Formula, Case, Theory, Remark, Result
Mg/Si co-substituted wurtzite AlN with cation-site fractions of 16.7% Mg and 16.7% Si, "(0001) film, -2% biaxial strain, one Al32Mg8Si8N48 SQS, single-domain", DFT (PBEsol), not checked against measurements, elastic stiffness coefficient c11 (Voigt notation) 381 GPa; elastic stiffness coefficient c12 (Voigt notation) 156 GPa; elastic stiffness coefficient c13 (Voigt notation) 107 GPa; elastic stiffness coefficient c33 (Voigt notation) 373 GPa; elastic stiffness coefficient c44 (Voigt notation) 94 GPa
polar o-Hf0.5Zr0.5O2 with 3.12% of the cations replaced by Sr and 1.56% of the O sites left vacant as compensation, "no applied stress, random alloy modelled by one Zr16Hf15SrO63 SQS, single-domain, axis convention: 1 the longest axis, 3 parallel to P on the fluorite-referenced branch", HSE06 hybrid DFT, not checked against measurements, elastic stiffness coefficient c11 (Voigt notation) 349 GPa; elastic stiffness coefficient c22 (Voigt notation) 389 GPa; elastic stiffness coefficient c33 (Voigt notation) 388 GPa; elastic stiffness coefficient c23 (Voigt notation) 126 GPa; elastic stiffness coefficient c13 (Voigt notation) 103 GPa; elastic stiffness coefficient c12 (Voigt notation) 134 GPa
"cerium-doped HfO2 in the polar Pca2_1 phase, Ce on 25% of cation sites", "no applied stress, random alloy modelled by one Hf24Ce8O64 SQS, single-domain, axis convention: 1 the longest axis, 3 parallel to P on the fluorite-referenced branch", DFT-LDA, not checked against measurements, elastic stiffness coefficient c11 (Voigt notation) 362 GPa; elastic stiffness coefficient c22 (Voigt notation) 403 GPa; elastic stiffness coefficient c33 (Voigt notation) 400 GPa; elastic stiffness coefficient c23 (Voigt notation) 160 GPa; elastic stiffness coefficient c13 (Voigt notation) 145 GPa; elastic stiffness coefficient c12 (Voigt notation) 161 GPa
wurtzite GaN with Mg on 25% of the cation sites and Hf on 25% of the cation sites, "stress-free, one quasi-random Ga24Mg12Hf12N48 cell, single domain", DFT-LDA, not checked against measurements, elastic stiffness coefficient c11 (Voigt notation) 260 GPa; elastic stiffness coefficient c12 (Voigt notation) 133 GPa; elastic stiffness coefficient c13 (Voigt notation) 120 GPa; elastic stiffness coefficient c33 (Voigt notation) 169 GPa; elastic stiffness coefficient c44 (Voigt notation) 74 GPa